MnFeNi2 in I-4m2, no. 119 by DFT (PBEsol) (remark: not the ground state) → formation energy from the elements 0.03 eV atom⁻¹
NbWS4 in Cm, no. 8, nanosheet, layer count 1 by MACE-MPA-0 (machine-learned potential) (remark: doubtful: it includes the strain energy of another functional's geometry) → formation energy from the elements -0.93 eV atom⁻¹
cubic cesium lead tribromide in Pm-3m, no. 221 by MACE-MPA-0 (machine-learned potential) → formation energy from the elements -1.46 eV atom⁻¹
Al7BSb4As4 in Pm, no. 6 by MACE-MPA-0 (machine-learned potential) → formation energy from the elements -0.12 eV atom⁻¹
NbTaTi2O8 in C2/m, no. 12 by DFT-LDA (remark: doubtful: it includes the strain energy of another functional's geometry) → formation energy from the elements -3.20 eV atom⁻¹
platinum(IV) sulfide in P-3m1, no. 164, nanosheet, layer count 1 by DFT (PBE) (remark: doubtful: it includes the strain energy of another functional's geometry) → formation energy from the elements -0.37 eV atom⁻¹
HfZr2CN2 in I4mm, no. 107 by DFT (PBE) → formation energy from the elements -1.53 eV atom⁻¹
SnPbGe2Se4 in Pm by rVV10 → formation energy from the elements -0.37 eV atom⁻¹